Simulation summary

crystal  case  functional  remark  result
α-cristobalite SiO2(101) with 4.9 single silanols per nm²  reaction O-H* + La(iPrCp)3 → O-La(iPrCp)2* + iPrCpH (first ligand exchange), 1.63 nm² cell  transition-state theory on HSE06-D3(BJ)//r²SCAN+rVV10  r2SCAN+rVV10 missed its lab check on barriers; crowded by its periodic images; the products lie above the transition state  log10 k for the surface reaction of the adsorbed reactant (k in s⁻¹, 100 °C) 4.5; log10 k for the surface reaction of the adsorbed reactant (k in s⁻¹, 200 °C) 6.2; log10 k for the surface reaction of the adsorbed reactant (k in s⁻¹, 300 °C) 7.3; log10 k for the surface reaction of the adsorbed reactant (k in s⁻¹, 400 °C) 8.1
B diffusion along the Σ19 (116)[1-10] symmetric tilt grain boundary in bcc Mo  -  PBEsol  the same calculation in r2SCAN missed its lab check  Ea along [1-10], with any defect formation energy included 1.39 eV